compound; space group; case; method; formation energy per atom [eV per atom]; measured
O10Sn4Ti; #2; -; DFT (r2SCAN); -2.14; -
manganese aluminum (MnAl); #51; -; DFT (r2SCAN); -0.29; MnAl (phase not stated): formation enthalpy = -43.4 kJ/mol, or -0.225 eV/atom
BaFeO5YZn; #99; -; hybrid DFT (HSE06); -2.46; -
Cu2O7ThTi2; #94; -; hybrid DFT (HSE06); -2.69; -
Hf6Ge7Se7; P4/nmm; -; r²SCAN+rVV10; -0.98; -
Al2InRh3; #123; -; DFT (r2SCAN); -0.94; -
Cd7Mg16S16Se8Sn; #1; -; HSEsol; -1.23; -
Cu2Pd5Si; #55; -; DFT (r2SCAN); -0.36; -
CsPd3Se3; #69; -; DFT (r2SCAN); -0.55; -
Co16Mn7ReSi8; #225; -; DFT (r2SCAN); -0.44; -
Ba4Pb2CuTi4TaNb2O22; P4/mmm; -; DFT (r2SCAN); -2.92; -
AlMo8Si7Tc16; #225; no spin; DFT (r2SCAN); -0.31; -